Calculated properties

Sc2S3 (C2/m), (010) surface, 16.4 Å film; vdW-DF-cx; IP 5.3 eV
R8 Si (R-3), (11-20) surface, 7.1 Å film, hydrogen-capped; DFT-PBE; IP 4.9 eV
NaYF4 (R-3m), (11-20) surface, 7.7 Å film; vdW-DF; IP 7.7 eV
(010)-oriented CdHgZnTe$_3$ surface (Imm2), 6.9 Å film; DFT-PBE; IP 5.1 eV
magnesium germanide (Mg$_2$Ge), (111) thin film, about 11 Å thick; rSCAN; IP 3.5 eV
SnO2 (P3221), (0001) surface, 8.5 Å film; DFT-PBE; IP 7.5 eV [observed: SnO2 (P42/mnm): ionisation energy = 8.6 eV]
(110)-oriented CsCl-type cesium hydride surface (Pm$\bar{3}$m), 10.9 Å film; DFT-PBEsol; IP 2.9 eV
(11$\bar{2}$0)-oriented AlBN$_2$ surface (P3m1), 7.2 Å film; PBE0@PBE; IP 6.2 eV
monoclinic germanium arsenide, 2D sheet, 2 layers; r2SCAN+D3(BJ); IP 5.1 eV
YInP2 (R-3m), (11-20) surface, 4.0 Å film; DFT-PBE; IP 4.8 eV
silver(I) selenide (Ag$_2$Se) (Cmcm), (100) surface plane, 9.0 Å film; WC; IP 5.4 eV
ZnPS$_3$ (C2/m), 2D sheet, 2 layers; rev-vdW-DF2; IP 5.9 eV
(11$\bar{2}$0)-oriented GaAl$_2$As$_2$Sb surface (P3m1), 4.1 Å film; hybrid DFT (HSE06); IP 5.8 eV
Sb2SeTe2 (R3m), sheet, 1 layer; DFT (LDA) (remark: doubtful); IP 5.2 eV
(010)-oriented ordered Mg$_{0.5}$Zn$_{0.5}$O surface (Pmc2$_1$), 16.8 Å film; HSE06@PBE; IP 6.6 eV
Cs3K2Cl5 (P4/mmm), (110) surface, 8.6 Å film; BLYP; IP 4.8 eV
(100)-oriented ordered In$_{0.5}$Al$_{0.5}$N surface (Pna2$_1$), 11.4 Å film; DFT-PBEsol; IP 5.3 eV
SnPb$_3$O$_4$ (I4mm), 2D sheet, 2 layers; PBE0@PBE (remark: doubtful); IP 4.5 eV
HfSSe (P$\bar{3}$m1), 2D sheet, 4 layers; HSE03; IP 6.1 eV
Hf$_2$ZrS$_6$, 2D sheet; HSE03; IP 6.8 eV
(11$\bar{2}$0)-oriented PbMgSeTe surface (R3m), 4.3 Å film; DFT-PBE; IP 5.2 eV
(11$\bar{2}$0)-oriented CuPt-ordered Al$_{0.5}$Ga$_{0.5}$As surface, 8.1 Å film; HSE06@PBE; IP 5.5 eV
HfPtS$_4$ (P2/m), 2D sheet, 1 layer; hybrid DFT (HSE06) (remark: doubtful: the cells may differ in a second way, such as a distortion that only some of them made, so their differences needn't come from the stated change); IP 6.5 eV
(001)-oriented orthorhombic magnesium metasilicate perovskite surface, 9.5 Å film; DFT (LDA); IP 7.0 eV